DFT results

We ran DD-PBE0 on HSE06 geometries on a Ca–Ti defect pair (CaZr–TiZr) in monoclinic O₂Zr (space group P2₁/c) (charge -1, spin 1/2, about C1 symmetry, nucleus: Zr with 7 O at 2.05 to 2.22 Å, 2.2 Å from the atom with the most spin) (remark: this charge is never the stable one; the isotropic part lacks core polarization) and found that its anisotropic component (A∥ − A_iso)/2 of the ⁹¹Zr hyperfine tensor is 0.33 MHz.